An O atom (bonded to 1 In and 2 Zn; 3.10 Å from the defect) at an O vacancy holding one H (charge -1; as H on metal; the missing O was bonded to 2 In and 1 Zn; nearest metals In at 1.4 Å, In at 2.4 Å, Zn at 2.6 Å, Ga at 3.1 Å and In at 3.7 Å) in low-density amorphous InGaZnO₄ (4.75 g/cm³) was studied in HSE06 on r²SCAN geometries (remark: such values missed their lab check; a learned potential made the glass; metals trap two of the electrons, and in HSE06 such forms are almost never as stable as charge +1), where its quadrupole coupling C_Q of ¹⁷O equals 5.06 MHz.

the gas-phase reaction SiH3(NsBu2) + NH3 → SiH3(NH2) + HNsBu2 was studied in CCSD(T)//PBE0-D3(BJ) (remark: not checked against measurements; the barrier from the reactants' complex may be much higher), where its activation enthalpy at 298 K (one step, from separated reactants) equals 119.6 kJ/mol.

Within HSE06 on r²SCAN geometries, a Ga atom (bonded to 4 O at 1.81 to 1.88 Å) in amorphous indium gallium zinc oxide with an atomic ratio of In:Ga:Zn = 1:1:4 (defect-free, quenched sample 1) (remark: such values missed their lab check; a learned potential made the glass) is found to have a quadrupole coupling C_Q of ⁷¹Ga of -8.5 MHz.

A cobalt interstitial in sinoite (disilicon dinitride oxide) was studied in r²SCAN with HSE06 band edges (remark: a lower state may be missing; less sure for a partly filled d or f shell; a charge may not be stable; an unsure finite-size correction; the carriers may be the host's own; the host's gap may be too narrow), where its transition level above valence band (-2/-3) equals 6.34 eV and its transition level below conduction band (-2/-3) equals 0.27 eV.

Within r²SCAN, Fe on Zn's site at the I1 stacking fault on (0001) in ZnO in P63mc (charge +1) (remark: not checked against measurements) is found to have a segregation energy (on the site nearest the fault plane, negative if bound, from the side of the polar fault on which the guest's energy is lower) of 0.022 eV and a segregation energy (on the lowest site near the fault, negative if bound, from the side of the polar fault on which the guest's energy is lower) of 0.001 eV.

Within G0W0 from r²SCAN + r²SCAN relaxation energies, interstitial Au in rutile SnO2 in P42/mnm (remark: a lower state may be missing; spin-orbit coupling matters here, and is left out; less sure for a partly filled d or f shell; an unsure finite-size correction; the host's gap may be too narrow; not converged with the cell's size; not checked against measurements) is found to have a transition level above valence band (+3/+2) of 1.28 eV.

C at the 70° (10 6̄ 4̄ 1)/(8 6̄ 2̄ 9̄) asymmetric GB in hcp Ru (lowest arrangement found, 1.99 solute atoms per nm²) was studied in r²SCAN (remark: the solute changed the boundary's structure; a lower structure may exist), where its shortest C-Ru distance equals 2.00 Å, its mean Bader charge of the C solute atoms equals -0.83 e and its mean Voronoi volume of the C solute atoms equals 10.4 Å³.

A surface Si atom (bonded to 4 Ni and Si, and to C of the adsorbate; 0.1 Å above the adsorbate-free surface's top heavy atom) beside intact adsorbed MgCp2 on clean (010)-oriented NiSi surface (Pnma convention, b shorter than a and c) (coverage 0.89 per nm²) was studied in r²SCAN on r²SCAN+rVV10 geometries (remark: the thin slab distorts; the surface is metastable, as it has a lower form; partly dissociated, with a bond stretched by over 18%; at best metastable, as a reacted form is lower), where its Bader charge of Si (ground state) equals 0.81 e and its Bader charge of Si (with the core hole, counting its charge) equals -0.04 e.

One impact of a neutral 25 eV Ar atom on bare W(110) (incident along the normal, aimed at a point 0.1 Å from the middle of the widest gap between the top atoms, on a line that passes 1.57 Å from W at the top and 1.73 Å from W at the top, slab at 0 K, depths below the host's highest atom, negative above it) was studied in r²SCAN molecular dynamics (remark: one trajectory, not a mean), where its gain in potential energy (at 423.4 fs) equals 6.75 eV.

the electron-induced dipolar dissociation of gaseous WOI₂ into I⁻ and WOI⁺ was studied in r²SCAN-D4//ωB97X-D3(BJ) (remark: not checked against measurements), where its thermochemical threshold energy at 0 K equals 8.54 eV.

Arsenic on the silicon site in beta-silicon nitride (charge 0, spin 1/2, about Cs symmetry, nucleus: N with 2 Si at 1.68 to 1.71 Å and 1 As at 1.93 Å, 1.93 Å from the atom with the most spin, mean of 2 alike) was studied in HSE06 (remark: this charge is never the stable one), where its net p spin on the atom (in its PAW sphere) equals 0.141 electrons.

Ga-O bond breaking by HCl(aq) in Ga₂O₃ modeled as a Ga(OH)₂(H₂O)-OGa(OH)₂(H₂O) cluster (3 further explicit waters, etchant at 1 mol/L, its parts already together, a path on which the metal first binds the new group) was studied in ωB97M-V/C-PCM//B3LYP-D4 (remark: this method missed its lab check; the change with temperature is unreliable; the metal has fewer neighbors than in many solids, so may react far more easily than its film; the metal may hold too few waters; ωB97M-V's barriers on metals are below measured ones; forms with a further bridge, which can be much lower, were left out), where its log10 of the Eyring rate per bond in s⁻¹ (80 °C, 1 mol/L of preassociated etchant) equals 8.5.

A Cl atom (bonded to Si of the surface) of reacted Cl2 (split into CH3Cl (with CH3 from the slab, with no bond to the surface) and Cl (on Si)) on α-cristobalite SiO2(101) with 4.9 Si-CH3 per nm² (coverage 0.61 per nm²) was studied in HSE06 ΔSCF on r²SCAN+rVV10 geometries (remark: its lab check passed, but had no case like this; other products may be lower), where its core-level Cl 2p3/2 binding energy (from the vacuum level of the adsorbate-free surface, calibrated to one measured line) equals 204.90 eV.

Within transition-state theory on optB88-vdW//r²SCAN+rVV10, the reaction Cl* + BuSH → SBu* + HCl (BuSH = butanethiol) on Cl-covered m-HfO₂(1̄11) (terminal: 2.3 nm⁻², bridging: 6.9 nm⁻²) (1.31 nm² cell, gas at 10 Pa) (remark: r2SCAN+rVV10 missed its lab check on sticking probabilities; includes the strain of a crowded layer) is found to have a log10 of the net rate per site in s⁻¹, ignoring competing reactions (150 °C) of -15.2, a log10 of the net rate per site in s⁻¹, ignoring competing reactions (250 °C) of -12.6, a log10 of the net rate per site in s⁻¹, ignoring competing reactions (350 °C) of -10.9 and a log10 of the net rate per site in s⁻¹, ignoring competing reactions (450 °C) of -9.6.

the neutral complex [WO(C₄H₄O₆)(OH)₂(H₂O)] in water (distorted octahedral, singlet, ligand bound by 1 alcohol O and 1 carboxyl O, protonated at alcohol O and carboxyl O; ligand, in any protonation state: L-tartrate) was studied in B3LYP-D4/C-PCM with no outer waters, where its O-H bond length of the most positive H equals 0.977 Å, its zero-point energy equals 391.2 kJ/mol and its coordination number of W equals 6.

loss of one I atom from adsorbed WO₂I to the surface, forming WO₂* and I*, on Si-terminated WSi₂(112) in the tetragonal phase was studied in r²SCAN+rVV10//rev-vdW-DF2 (remark: this method puts whole depositions too far uphill; the surface itself rearranges), where its reaction energy (each species adsorbed separately) equals 0.04 eV.

wurtzite AlN with Y replacing Al at the 180° domain wall on (213̄0) (an IDB* with a kink every 2½ cells, whose step moves those kinks, at -2% biaxial strain across the polar axis, charge 0, one defect per 81 Å² of wall) was studied in PBEsol on r²SCAN+rVV10 geometries (remark: not checked against measurements), where its barrier for the wall to step through the defect (easier direction) equals 0.921 eV, its barrier for the wall to step through the defect (harder direction) equals 0.965 eV, its highest overall climb for the wall to pass the defect (easier direction) equals 1.343 eV, its highest overall climb for the wall to pass the defect (harder direction) equals 1.374 eV and its barrier for the same area of wall without the defect equals 1.161 eV.

The reaction O-[C6H11]* + HfCl4 → O-HfCl3* + [C6H11]Cl at a full inhibitor layer of 3-hexyne (bound by hexyne + H* → C6H11*; 2.7 per nm²), less one molecule per cell, on amorphous TiO₂ with 4.1×10¹⁴ OH/cm² (1.46 nm² cell, gas at 10 Pa) was studied in transition-state theory on HSE06-D3(BJ)//r²SCAN+rVV10 (remark: not checked against measurements; from a constrained structure, not a true saddle; one patch of a glass that a learned potential made; with estimated vibrations), where its log10 of the rate constant of the reaction from the adsorbed state in s⁻¹ (250 °C) equals -10.4.

Within RPBE ΔSCF on r²SCAN+rVV10 geometries, a Si atom (in F3Si; bonded to 3 F, and to Mo of the surface) of reacted SiF4 (split into F3Si (on Mo) and F (on Mo)) on uncovered (110) face of molybdenum (coverage 0.89 per nm²) (remark: not checked against measurements; other products may be lower) is found to have a core-level Si 2p3/2 binding-energy shift (relative to Si bonded to 4 F in gaseous SiF4, after adding the adsorbate-free surface's work function) of -5.36 eV.

Within CCSD(T)//PBE0-D3(BJ), the gas-phase reaction HfEtCl3 → HfHCl3 + C2H4 (remark: not checked against measurements; the saddle lies below the separated products) is found to have an activation enthalpy at 298 K (one step) of 129.8 kJ/mol.

Interstitial H (charge 0; as H on metal; nearest metals Zn at 1.7 Å, In at 2.2 Å, Zn at 2.4 Å, Zn at 2.6 Å and Zn at 3.2 Å) in amorphous indium gallium zinc oxide with an atomic ratio of In:Ga:Zn = 1:1:2 was studied in HSE06 on r²SCAN geometries (remark: not checked against measurements; a learned potential made the glass; the structure isn't a minimum in HSE06; this form is never the stable one in HSE06), where its standard deviation of the whole ESR pattern from In, Ga and H hyperfine splittings equals 24.4 mT, its standard deviation of the whole ESR pattern from In, Ga and H hyperfine splittings (without the nucleus that adds most) equals 15.6 mT and its participation ratio of the spin (as a share of a cell of about 160 atoms) equals 0.040.

Within a collision-limit estimate on ωB97M(2)//PBE0-D3(BJ), the gas-phase reaction GeCl3(OEt) → GeCl2(OEt) + Cl (remark: not checked against measurements) is found to have a log10 of an upper bound on the high-pressure rate constant in s⁻¹ (200 °C) of -24.9, a log10 of an upper bound on the high-pressure rate constant in s⁻¹ (300 °C) of -17.5 and a log10 of an upper bound on the high-pressure rate constant in s⁻¹ (400 °C) of -12.4.

Lanthanum on the calcium site in α-calcium fluoride (in its lowest form at each charge) was studied in r²SCAN (remark: the supercell may bias an open shell's anisotropy; not checked against measurements), where its lowest principal value of the elastic dipole (positive if it expands the crystal) (charge 0) equals 5.7 eV, its middle principal value of the elastic dipole (positive if it expands the crystal) (charge 0) equals 8.2 eV and its highest principal value of the elastic dipole (positive if it expands the crystal) (charge 0) equals 8.2 eV.

Within transition-state theory on PBE0-D3(BJ)//ωB97M-V, the gas-phase reaction Ti(nPr)4 → TiH(nPr)3 + propene (remark: not checked against measurements; the saddle lies below the separated products) is found to have a log10 of the high-pressure rate constant in s⁻¹ (200 °C) of -1.1, a log10 of the high-pressure rate constant in s⁻¹ (300 °C) of 1.3 and a log10 of the high-pressure rate constant in s⁻¹ (400 °C) of 3.0.

the gas-phase reaction SiH3OCH3 → SiH2OCH3 + H was studied in a collision-limit estimate on PBE0-D3(BJ) with Lindemann falloff (remark: not checked against measurements), where its log10 of an upper bound on the rate constant in s⁻¹ (300 °C, in 100 Pa of N2) equals -16.3.

Within ωB97M-V//ωB97X-D3(BJ), the gas-phase ligand exchange HfF4 + Al(C2H5)3 → Hf(C2H5)F3 + Al(C2H5)2F (remark: not checked against measurements) is found to have a reaction enthalpy at 298 K of 12.8 kJ/mol, a Gibbs energy of reaction at 100 °C and 1 bar of 0.6 kJ/mol, a Gibbs energy of reaction at 200 °C and 1 bar of -2.5 kJ/mol, a Gibbs energy of reaction at 300 °C and 1 bar of -5.5 kJ/mol and a Gibbs energy of reaction at 400 °C and 1 bar of -8.6 kJ/mol.

Within LAK + Landauer transport, the fcc Ir(111)/bcc W(110)/fcc Ir(111) trilayer with a spacer 2 atomic planes thick (listed from the bottom up, matched at 15:14:15 surface cells, strained by up to 1.8%, each crystal's close-packed rows turned from the last one's by 11° then 11°, the two leads twinned) (remark: the same calculation in r2SCAN missed its lab check on sharp joins of pure metals; an idealized interface) is found to have a specific resistance of 1.57 fΩ m², a mean electron reflection probability of 74.4 % and a Landauer conductance per area of 0.4726 ×10¹⁵ S/m².

decomposition of surface-bound Mo(CO) to Mo* and CO* on Si-terminated tetragonal MoSi₂ (112) was studied in harmonic transition-state theory on r²SCAN+rVV10//rev-vdW-DF2 (remark: the same calculation in rev-vdW-DF2 missed its lab check on barriers), where its log10 of the forward rate constant in s⁻¹ (200 °C) equals -2.0, its log10 of the forward rate constant in s⁻¹ (300 °C) equals 0.7, its log10 of the forward rate constant in s⁻¹ (400 °C) equals 2.5 and its log10 of the backward rate constant in s⁻¹ (300 °C, per site at unit coverages) equals 13.1.

Within r²SCAN, an O atom (bonded to 3 In and 1 Zn; 3.40 Å from the defect) at interstitial H (charge -1; as a hydroxyl; nearest metals Zn at 2.4 Å, In at 2.6 Å, In at 2.6 Å, In at 3.0 Å and In at 3.0 Å) in amorphous indium gallium zinc oxide with an atomic ratio of In:Ga:Zn = 4:2:3 (remark: such values missed their lab check; a learned potential made the glass; it may ionize in a larger cell; metals trap two of the electrons, and in HSE06 such forms are almost never as stable as charge +1; includes a lasting rearrangement of the glass; the sign means little, as η is near 1) is found to have a quadrupole coupling C_Q of ¹⁷O of 3.10 MHz and a field-gradient asymmetry η of 0.98.

The etch step *Ti + *NH2 + HBr(g) → *Ti-Br + NH3(g) (HBr turning NH2 into NH3; once the site has reacted with 2 HBr) on bare TiN(100) (1.16 nm² cell) was studied in rev-vdW-DF2//r²SCAN+rVV10 (remark: not checked against measurements), where its reaction energy (from the separated reactants to the separated products) equals -1.29 eV, its reaction energy (from the separated reactants to the separated products, at the best site found) equals -1.36 eV, its reaction energy (from the separated reactants to the adsorbed products, before desorption) equals -2.21 eV and its desorption energy of the gaseous product equals 0.92 eV.

Within ωB97M-V//ωB97X-D3(BJ), gaseous Sr(C5Me5) (name: (pentamethylcyclopentadienyl)strontium) (remark: not checked against measurements) is found to have a vertical ionization energy of 4.63 eV, an adiabatic ionization energy of 4.57 eV, a vertical electron affinity of 0.73 eV, an adiabatic electron affinity of 0.84 eV and an anion vertical detachment energy of 0.84 eV.

Within r²SCAN, the complex formed by two interstitial nitrogen atoms in iridium in Fm3̄m (108-site supercell, 3.26 Å apart, sharing no host neighbours, each N beside 4 Ir) is found to have a change in the relaxation volume on pairing of 0.1 Å³, a largest displacement of a host atom of 0.25 Å, a Bader charge of N of -0.86 e and a shortest N-Ir distance of 1.91 Å.